When Co3Mo2Al (space group #123) is calculated with rSCAN, the density of states within about 0.2 eV of the Fermi level is 0.425 states/eV per atom.